When gallium on the boron site in hexagonal CaNi4B in P6/mmm, No. 191 (1 in 6) is calculated with r2SCAN+SOC, the near-Fermi-level density of states (DOS, window half-width ≈ 0.4 eV) is 0.838 states/eV per atom. When tetragonal WPt5Zn4 in P4/mmm, No. 123 is calculated with PBEsol (remark: without LO-TO splitting), the maximum zone-center phonon frequency (no LO-TO splitting) is 218 cm-1. We ran PBEsol on a (100) slab of tetragonal MnCoZn2 in I4/mmm, No. 139 (7.3 Å film) and found that its net spin moment is 1.12 μ_B/atom. We ran r²SCAN on a neutral missing boron atom in CrB-type nickel monoboride (24-atom cell) and found that its near-Fermi-level density of states (DOS, window half-width ≈ 0.4 eV) is 0.329 states/eV per atom.